First-principles data

Formula & Symmetry & System & Theory & Remark & Electron affinity [eV] \\
\hline
PPtS & P213 & (001) slab, film 11.6 angstroms in thickness & r2SCAN+D3(BJ) & - & 5.21 \\
Ga6SeTe5 & Cm & sheet, thickness of 2 layers & HSEsol & doubtful & 3.49 \\
GaHgITe & P3m1 & sheet, thickness 1 layer & optB88-vdW & doubtful & 3.93 \\
imiterite (Ag2HgS2) & P21/c & (010) slab, film 11.8 angstroms in thickness & GGA-PBEsol & - & 4.84 \\
AgF2H & R-3m & (11-20) slab, film 3.7 angstroms in thickness & revTPSS & - & 3.63 \\
Pb2SeTe & Pmn21 & (100) slab, film 4.5 angstroms in thickness & r2SCAN meta-GGA & - & 3.38 \\
HfVO4 & C2/m & (100) surface, 18.1 Å film & r2SCAN meta-GGA & - & 4.24 \\
YTaN2O & Pmc21 & (110) surface, 6.3 Å film & HSEsol & - & 3.61 \\
AsB4PSb2 & R3m & (11-20) slab, film 8.7 angstroms in thickness & GGA-PBEsol & - & 4.76 \\
rubidium sodium cadmium oxide (RbNaCdO2) & C2/c & (001) slab, film 4.8 angstroms in thickness & BEEF-vdW & - & 2.18 \\
lead tin sulfide (Pb2SnS3) & Immm & (100) slab, film 8.3 angstroms in thickness & TPSS & - & 3.20 \\
NaTaOCl4 & - & neutral Ta vacancy in a sheet, 28-atom cell & r2SCAN meta-GGA & - & 7.56 \\
Yb2Si2O7 & - & (110) film, about 11 Å thick, with Se for the outermost O & rMS-RPBEl & 4f levels left out & 2.61 \\
indium gallium selenide (InGa3Se4) & Cm & sheet, thickness of 2 layers & rVV10 & doubtful & 4.79 \\
HfGeO4 (hafnium germanate) & P4/nbm & (100) slab, film 5.1 angstroms in thickness & TASK & - & 2.25 \\
lithium silver chloride (LiAg3Cl4) & I-42m & (100) slab, film 14.5 angstroms in thickness & HLE16 & - & 5.32 \\
CsMgBi intermetallic & P4/nmm & (100) slab, film 7.5 angstroms in thickness & r2SCAN meta-GGA & - & 2.51 \\
Mo3S2Se4 & - & V_S^0 (site 1 of 2) in a sheet, simulation box of 27 atoms & r2SCAN meta-GGA & doubtful & 4.39 \\
Al2BiSb & I-42d & (110) slab, film 13.3 angstroms in thickness & TASK & - & 3.58 \\
barium strontium antimonide (Ba2SrSb2) & P-3m1 & (10-10) slab, film 9.9 angstroms in thickness & TASK & - & 1.87 \\
Cu2CdGeS3Se & Cm & (010) surface, 3.9 Å film & r2SCAN meta-GGA & - & 4.01 \\
AsLi2NaO4 & Pmn21 & (110) slab, film 8.4 angstroms in thickness & HISS & - & 0.77 \\
barium gold phosphide (Ba2AuP) & R3m & (11-20) slab, film 9.1 angstroms in thickness & HSE06 hybrid DFT & - & 1.89 \\
Bi2ClS4Sc & C2/m & (010) slab, film 3.9 angstroms in thickness & GGA-PBEsol & - & 4.46 \\